First-principles data

With PET-MAD-S 1.6+D3(BJ) (machine-learned potential), we obtain for Au₄S₄IBr₃ (P1, No. 1) a bulk modulus K of 23 GPa. Calculations on Re5Ga (Cmmm) (+1.5% biaxial strain in the (100) plane) with DFT-r2SCAN (remark: without LO-TO splitting) yield a highest-frequency Γ mode without LO–TO splitting of 206 cm^-1. Calculations on CGa₄Cl₆O (R3m, No. 160) with r2SCAN+D3(BJ) yield a calculated minimum vertical band gap of 3.050 eV. With PET-OMat-S (machine-learned potential), we obtain for VPd₃Se₄ (P-43m, No. 215) a lowest zone-centre optic mode frequency (negative when imaginary) of 56.00 cm^-1. Calculations on zinc-blende AlP with BLYP yield a ΔEf of -0.88 eV per atom. When it is measured, the formation enthalpy is -164.4 kJ/mol (zincblende, 298.15 K). With LC-ωPBE, we obtain for HfSnPtS₆ (P3m1, No. 156) a calculated minimum vertical band gap of 6.869 eV. With DFT-HSE06, we obtain for tetragonal copper nitroprusside (FeCuC₅N₆O) (-2.4% (001) biaxial strain) a calculated energy band gap of 3.83 eV. Calculations on Nb4AsP3 (Pmm2) with PET-MAD-S 1.6 (machine-learned potential) (remark: without LO-TO splitting) yield a highest-frequency Γ mode without LO–TO splitting of 355 cm^-1. With PET-OMat-S (machine-learned potential), we obtain for MnPd5 (P-62m) (remark: not the ground state; without LO-TO splitting) a highest-frequency Γ mode without LO–TO splitting of 209 cm^-1. With DFT (LDA), we obtain for Heusler MnCo₂Ge (-4.5% (001) biaxial strain, out-of-plane dimension fixed) a magnetization M of 1.22 μB/atom. Experimentally, unstrained MnCo2Ge (Fm-3m) has a saturation moment per atom of 1.28 μB. Calculations on Zn₂GeSiN₄ (I-4, No. 82) with DFT (LDA) yield an electron band mass of 0.26 m_0. With DFT-r2SCAN, we obtain for PbHg₂ZnTe₂S₂ (Pmm2, No. 25) a mean nearest-neighbour (NN) distance of sulfur for a coordination number of 4 of 2.651 Å. With DFT-HSE06, we obtain for In₂Sn (C2/m, No. 12) (remark: doubtful: it relaxed to a cell whose proportions differ from the given one's by over 8%) an electronic density of states near the Fermi level (within about 0.2 eV) of 0.402 states/eV per atom. With GW (G0W0@PBEsol), we obtain for TiSi₂C₃ (P3m1, No. 156) a calculated energy band gap of 1.75 eV. With DFT-HSE06, we obtain for shcherbinaite (V₂O₅) (uniaxial strain ∥ [010]: +1.5%) (remark: doubtful: it relaxed to a cell whose proportions differ from the given one's by over 8%) a lowest zone-centre optic mode frequency (negative when imaginary) of 59.39 cm^-1. With DFT (LDA), we obtain for Zr₃In₂Al (P4/mmm, No. 123) an atomic volume of 19.9 A^3/atom. With DFT-r2SCAN, we obtain for ZnSnBi₂ (I-42d, No. 122) (uniaxial strain ∥ [001]: +0.75%) an average transverse strain of -0.271 %. With DFT-PBEsol, we obtain for MgZnSn₂Se₃Te (Cm, No. 8) (remark: doubtful) an average high-frequency dielectric constant of 15.75 and a static refractive index n(0) averaged over directions of 3.969. Calculations on Be₂SSe (I-42d, No. 122) with DFT-PBEsol (remark: without LO-TO splitting) yield a highest-frequency Γ mode without LO–TO splitting of 636 cm^-1. Calculations on BaCuGe₃ (I4mm, No. 107) with DFT (LDA) yield an electronic density of states near the Fermi level (within about 0.2 eV) of 0.232 states/eV per atom. With r2SCAN+D3(BJ)+SOC, we obtain for Hf₂NbSe₆ (R-3, No. 148) (remark: doubtful: it includes the strain energy of another functional's geometry) a ΔEf of -1.31 eV per atom. With SCAN, we obtain for NaInGeO4 (I-4) a calculated energy band gap of 2.93 eV. With PET-MAD-S 1.6 (machine-learned potential), we obtain for In₄SiGeS₂Te₄ (Amm2, No. 38) an atomic volume of 26.8 A^3/atom. Calculations on Ga5N2As3 (Imm2) (on the lattice of Ga5N2P3) with DFT-r2SCAN yield an avg. NN distance rNN of 2.101 Å and an As-site bond length averaged over the 4 nearest neighbours of 2.347 Å. Calculations on RbKSb₂S₄ (C2, No. 5) (+0.8% (001) biaxial strain) with DFT-HSE06 (remark: without LO-TO splitting) yield a highest-frequency Γ mode without LO–TO splitting of 350 cm^-1. With HISS, we obtain for LaSO (Cmce, No. 64) a calculated minimum vertical band gap of 3.602 eV. Calculations on Cs2HfBr6 (P-3m1) with r2SCANh yield a calculated minimum vertical band gap of 4.378 eV. With N12-SX, we obtain for omega-Zr (P6/mmm, No. 191) an electronic density of states near the Fermi level (within about 0.2 eV) of 0.606 states/eV per atom and a ⟨vF⟩ of 3.704 10⁵ m/s. With BEEF-vdW, we obtain for ScSBr (C2/m) a calculated energy band gap of 2.30 eV. With MACE-MPA-0 (machine-learned potential), we obtain for CaRuNiSi2 (I-4m2) a bulk modulus K of 108 GPa. Calculations on Ba2Sn3O8 (C2/m) with rigid-ion Morse (force field) (remark: without LO-TO splitting) yield a highest-frequency Γ mode without LO–TO splitting of 739 cm^-1. Calculations on WV3Si3Ge (Pm) with HISS yield an electronic density of states near the Fermi level (within about 0.2 eV) of 0.426 states/eV per atom.